Calculated properties

We ran rev-vdW-DF2 on an ordered monolayer of the thiol C12H26S (R-SH → RS* + ½ H2, R = dodecyl) on clean Ni(111) (3.85 molecules per nm², 1 per cell) (remark: this kind of calculation missed its lab check; such changes were mostly too negative) and found that its ΔWF upon coating is -1.93 eV.

When an ordered monolayer of the phosphonic acid C11H25O4P (R-PO(OH)2 → RPO3H* + ½ H2, R = 11-hydroxyundecyl) on clean Ta(110) (3.72 molecules per nm², 2 per cell) is calculated with optB88-vdW on rev-vdW-DF2 geometries (remark: this kind of calculation missed its lab check; such changes were mostly too negative; noisy by about 0.05 eV), the ΔWF upon coating is -2.31 eV.

When an ordered monolayer of the phosphonic acid C6H7O3P (R-PO(OH)2 → RPO3H* + ½ H2, R = phenyl) on bare Ag(111) (4.63 molecules per nm², 2 per cell) is calculated with r²SCAN+rVV10 on rev-vdW-DF2 geometries (remark: this kind of calculation missed its lab check; such changes were mostly too negative), the ΔWF upon coating is -0.74 eV.